DFT results

Be2KBO3F2 [#155], started as R32 / DFT (PBEsol) / formation enthalpy -2.9 eV/atom
InGaO3 (indium gallium oxide) [#161], -3% biaxial strain in the (11-20) plane / GLLB-SC (remark: doubtful) / harmonic mean of the directional hole effective masses 1.625 mₑ